Simulation summary

At the r2SCAN level, Ta4MnCo (space group I422) shows an average partial charge on tantalum by Bader partitioning of 0.57 e, an average partial charge on manganese by Bader partitioning of -0.85 e and an average partial charge on cobalt by Bader partitioning of -1.45 e.

According to r2SCAN, Sr2CuAu2 (space group C2/m, #12) has an average partial charge on strontium by Bader partitioning of 1.38 e, an average partial charge on copper by Bader partitioning of -0.33 e and an average partial charge on gold by Bader partitioning of -1.22 e.

According to r2SCAN, actinium oxychloride (space group P4/nmm, #129) has an average partial charge on actinium by Bader partitioning of 2.26 e, an average partial charge on oxygen by Bader partitioning of -1.44 e and an average partial charge on chlorine by Bader partitioning of -0.82 e.

At the r2SCAN level, Sr8Ga7 (space group P2_13, #198) shows an average partial charge on strontium by Bader partitioning of 1.23 e and an average partial charge on gallium by Bader partitioning of -1.39 e.

At the r2SCAN level, Sr3CaMg2 (space group P4/mmm, #123) shows an average partial charge on strontium by Bader partitioning of 1.07 e, an average partial charge on calcium by Bader partitioning of -0.47 e and an average partial charge on magnesium by Bader partitioning of -1.36 e.

At the r2SCAN level, Mn2Co4Sn2C (space group I4/mmm, #139) shows an average partial charge on manganese by Bader partitioning of 0.62 e, an average partial charge on cobalt by Bader partitioning of -0.11 e, an average partial charge on tin by Bader partitioning of 0.23 e and an average partial charge on carbon by Bader partitioning of -1.27 e.

According to r2SCAN+U, AgNi2AuO4 (space group P-6m2) has an average partial charge on silver by Bader partitioning of 0.57 e, an average partial charge on nickel by Bader partitioning of 1.42 e, an average partial charge on gold by Bader partitioning of 0.58 e and an average partial charge on oxygen by Bader partitioning of -1.00 e.

According to r2SCAN, CaAl3(BO3)4 (space group R32, #155) has an average partial charge on calcium by Bader partitioning of 1.64 e, an average partial charge on aluminum by Bader partitioning of 2.61 e, an average partial charge on boron by Bader partitioning of 2.44 e and an average partial charge on oxygen by Bader partitioning of -1.60 e.

According to r2SCAN, Y5Co4 (space group C2/m, #12) has an average partial charge on yttrium by Bader partitioning of 1.37 e and an average partial charge on cobalt by Bader partitioning of -1.72 e.

At the r2SCAN+rVV10 level, NpIBr3 (space group Pmma) shows an average partial charge on neptunium by Bader partitioning of 2.06 e, an average partial charge on iodine by Bader partitioning of -0.41 e and an average partial charge on bromine by Bader partitioning of -0.55 e.

According to r2SCAN+rVV10, Rb4ZnSb2 (space group R-3m, #166) has an average partial charge on rubidium by Bader partitioning of 0.73 e, an average partial charge on zinc by Bader partitioning of -0.13 e and an average partial charge on antimony by Bader partitioning of -1.40 e.

According to r2SCAN, Ta3Ge2 (space group P4/mbm) has an average partial charge on tantalum by Bader partitioning of 0.81 e and an average partial charge on germanium by Bader partitioning of -1.21 e.

According to r2SCAN, CaAu2GaGe (space group P4/nmm, #129) has an average partial charge on calcium by Bader partitioning of 1.46 e, an average partial charge on gold by Bader partitioning of -0.97 e, an average partial charge on gallium by Bader partitioning of 0.41 e and an average partial charge on germanium by Bader partitioning of 0.07 e.

According to r2SCAN, Cs3Ag2HgF9 (space group P-3m1, #164) has an average partial charge on cesium by Bader partitioning of 0.92 e, an average partial charge on silver by Bader partitioning of 1.21 e, an average partial charge on mercury by Bader partitioning of 1.32 e and an average partial charge on fluorine by Bader partitioning of -0.72 e.

According to r2SCAN, LiNd4Ge4 (space group Pnma, #62) has an average partial charge on lithium by Bader partitioning of 0.86 e, an average partial charge on neodymium by Bader partitioning of 1.40 e and an average partial charge on germanium by Bader partitioning of -1.62 e.

According to r2SCAN, YIrGe (space group Pnma) has an average partial charge on yttrium by Bader partitioning of 1.72 e, an average partial charge on iridium by Bader partitioning of -1.47 e and an average partial charge on germanium by Bader partitioning of -0.25 e.